First-principles data

Task: estimate the r²SCAN on HSE06 geometries result for O on As's site in zinc-blende GaAs (F-43m) (charge 0, spin 1/2, about C3v symmetry, nucleus: As with 4 Ga at 2.45 to 2.46 Å, 6.21 Å from the atom with the most spin, mean of 3 alike) (remark: this charge is never the stable one; the isotropic part lacks core polarization; in a test radical the isotropic part was over 25% off the all-electron value).
Answer: ⁷⁵As isotropic hfcc 55.2 MHz and axial component T of the As-75 hyperfine tensor (A∥ = a_iso + 2T) 5.85 MHz

Task: estimate the ωB97M-V//ωB97X-D3(BJ) result for gaseous Sn(vinyl) (name: vinyltin).
Answer: Sn(5p) character of the attached electron's orbital at the anion's equilibrium geometry 91 %, C(2p) character of the attached electron's orbital at the anion's equilibrium geometry 9 % and excess-electron orbital RMS radius (optimised anion) 2.2 Å

Task: estimate the rev-vdW-DF2 on r²SCAN+rVV10 geometries result for the reaction Si-CH3 + HCl → Si-Cl + CH4 of one molecule with one Si-CH3 bond in Si22C22O33H66 supercell representing low-k OSG (SiCOH) with one terminal methyl per Si (single site chosen for a low-energy transition state: bond length 1.85 Å, Si under attack with 2 O and 2 C neighbors, departing C with 3 H and 1 Si neighbors and angles to the bond of 111°, 111° and 113°) (remark: barely checked against measurements; the glass is a bond-switching model; probably about 0.2 eV too low, to judge by coupled cluster on molecules).
Answer: transition state energy ETS (referenced to the free gas and pristine glass) 1.15 eV and ETS − E(lowest state of the molecule beside the bond) 1.48 eV

Q: What does r²SCAN+rVV10 give for initially clean Al(111) after adsorption of 1.2 I atoms per nm² (surface unit cell of 0.83 nm²) (remark: from a provisional projection)?
A: The ICOHP_avg,before of retained Al–Al back bonds for surface Al that ends up bonded to 1 added I is -1.97 eV and the ICOHP_avg,after of retained Al–Al back bonds for surface Al coordinated by 1 added I is -1.82 eV.

Task: estimate the r²SCAN+rVV10 result for the band of the antisymmetric stretch of H bonded to two Si (one mode per cell) at the reacting site after the step Si2H5* → SiH* + SiH4(g) (at two bonded surface atoms (Si-Si2H5 and Si-H)) on otherwise H-covered Si(110) (1.3 nm² cell) (remark: the product may have lower forms).
Answer: harmonic wavenumber 1332 cm⁻¹ and ν̃_harm with H replaced by ²H 944 cm⁻¹

Q: What does r²SCAN+rVV10//rev-vdW-DF2 give for the surface reaction CH2C(C)CHO_ads → CH2C(C)CO_ads + H_ads on single-crystal Ru(10-15) (remark: the same calculation in rev-vdW-DF2 missed its lab check)?
A: The transition-state energy relative to the adsorbed reactant is 0.43 eV.

Q: What does hybrid DFT (HSE06) give for an O vacancy near the interface between monoclinic HfO2(001) and amorphous SiO2, HfO2 on top (depth 5.9 Å into m-HfO2 measured from interface 1, 3 Hf neighbours) (remark: one site in one model; this method missed its lab check)?
A: The thermodynamic transition level ε(+2/+1) referenced to the valence band maximum of monoclinic HfO2 is 3.57 eV, the energy of the monoclinic HfO2 CBM above the (+2/+1) defect transition level is 2.11 eV, the (+2/+1) charge transition level above the a-SiO2 VBM is 4.13 eV, the (+2/+1) charge transition level below the CBM of amorphous SiO2 is 3.34 eV, the thermodynamic transition level ε(+1/0) referenced to the valence band maximum of monoclinic HfO2 is 4.05 eV and the energy of the monoclinic HfO2 CBM above the (+1/0) defect transition level is 1.63 eV.

Q: What does PBE0-D3(BJ)//ωB97X-D3(BJ) give for the gas-phase dissociation PtOBr2 → PtBr2 + O (remark: not checked against measurements; a ground state's spin is unsure)?
A: The dissociation energy at 0 K is 2.56 eV.